formula & space group & theory & remark & result \\
\hline
Mn3ReO6 & P1 & r²SCAN+U & - & calculated full band gap of the gapped spin channel 1.06 eV \\
triclinic C10H11BrN4 & P-1, no. 2 & r²SCAN+rVV10 & - & hole eff. mass (5° from ab-plane normal) 2.6 m0; m_h* along b 11 m0 \\
monoclinic CaSbCl6 & C2/m, no. 12 & r²SCAN+rVV10 & - & average volume per atom 28 Å3/atom \\
monoclinic Cs2PbTeSe & P2_1/m, no. 11 & r²SCAN+rVV10 & - & calculated lowest direct bandgap including spin-orbit interaction 1.35 eV \\
tetragonal Ba3EuBr8 & I4/mmm, no. 139 & r²SCAN+rVV10 shifted to the HSE06 gap & - & long-wavelength limit of the optical refractive index n_∞ 1.73; optical permittivity ε_opt 3.00; refractive index at 589 nm 1.76; birefringence in the long-wavelength limit 0.000; birefringence value (Δn) at λ = 589 nm 0.000; V-number 44 \\
tetragonal Rb2PtBr4 & I4/mmm, no. 139 & r²SCAN+rVV10 & - & average Rb Bader charge 0.85 e; average Pt Bader charge 0.30 e; average Br Bader charge -0.50 e \\
tetragonal CaAu2Al2 & I4/mmm, no. 139 & r²SCAN & - & abs. cross section per particle volume (small sphere in water, 400–700 nm) 24 μm²/μm³; abs. cross section per particle volume (small sphere in water, 700–1350 nm) 3.7 μm²/μm³ \\
monoclinic Mg3Si2As4 & C2/c, no. 15 & r²SCAN & - & mean Bader basin volume V_Bader of Mg 6.8 Å³; mean Bader basin volume V_Bader of Si 13.1 Å³; mean Bader basin volume V_Bader of As 34.4 Å³ \\
Rb2KFeF6 & Fm-3m & r²SCAN+U & - & magnetization 0.33 T \\
orthorhombic RbAgPuTe3 & Cmcm, no. 63 & r²SCAN+rVV10 & - & electron mass parallel to the c-axis 4.1 m0; conduction-band effective mass along a 4.3 m0 \\
trigonal Ba3Fe2NpO9 & P-3m1, no. 164 & r²SCAN+U & - & E_hull 0.0 meV/atom; crystal density 7.19 g/cm^3; SOC-corrected formation energy -2.844 eV/atom \\
orthorhombic CaLaRh2Al & Imm2, no. 44 & r²SCAN & - & elastic constant C44 20.2 GPa; elastic constant C55 24.2 GPa; elastic constant C66 33.7 GPa \\
cubic Ba2ErNbO6 & Fm-3m, no. 225 & r²SCAN & 4f levels left out & calculated minimum direct energy gap 3.53 eV \\
CsCmGeS4 & P212121 & r²SCAN+rVV10 & - & E_hull 0.0 meV/atom; atomisation energy per atom 4.50 eV/atom; crystal density 4.98 g/cm^3; total magnetic moment 0.00 μB per formula unit; SOC-corrected formation energy -1.449 eV/atom \\
rhombohedral BiCd2HfO6 & R3, no. 146 & r²SCAN & - & minimum Hf–O interatomic distance 2.05 Å; minimum Bi–O interatomic distance 2.20 Å; minimum Cd–O interatomic distance 2.21 Å \\
monoclinic KPb2MoF8 & P2/m, no. 10 & HSE06 & - & max. abs. magnetic moment per Mo atom (within atomic spheres) 1.76 μ_B \\
rhombohedral La2CoRu3 & R-3m, no. 166 & r²SCAN & - & average volume per atom 18 Å3/atom \\
Rb3Mg2US6 & C2/m & r²SCAN+rVV10 & - & minimum U–S interatomic distance 2.64 Å; minimum Mg–S interatomic distance 2.66 Å; minimum Rb–S interatomic distance 3.26 Å \\
NaI3O8 & P-4 & r²SCAN & - & minimum I–O interatomic distance 1.79 Å; minimum Na–O interatomic distance 2.33 Å \\
tetragonal LaMg9Ag2 & I4_1/amd, no. 141 & r²SCAN & - & minimum Mg–Ag interatomic distance 2.87 Å; minimum La–Mg interatomic distance 3.67 Å \\
NbNi2Te2Se & P21/m & r²SCAN+rVV10 & - & calculated band gap E_g 0.0 eV \\
tetragonal SrZn2GaAl & I4mm, no. 107 & r²SCAN & - & absolute value of the nuclear quadrupole coupling constant of zinc 6.33 MHz; highest-frequency Zn NQR line 1.90 MHz; Ga-site V_zz 0.40 ×10²¹ V/m²; EFG asymmetry parameter η at the Ga site 0.00; absolute value of the nuclear quadrupole coupling constant of gallium 1.66 MHz; highest-frequency Ga NQR line 0.831 MHz \\
monoclinic Zr2CuGa3 & Cm, no. 8 & r²SCAN & - & L* 75; CIELAB a* 1; CIE b* -1; chroma in the CIE L*a*b* colour space 2 \\
tetragonal CaCuCmO3Cl & P4/nmm, no. 129 & r²SCAN & - & E_hull 11 meV/atom; atomisation energy per atom 5.34 eV/atom; crystal density 7.00 g/cm^3; total magnetic moment 0.00 μB per formula unit; SOC-corrected formation energy -2.529 eV/atom \\